Simulation summary

Within r2SCAN, Er2PbS4 (Pnma, #62) is found to have a first-neighbor distance r(Er–S) of 2.66 Å and a first-neighbor distance r(Pb–S) of 2.99 Å.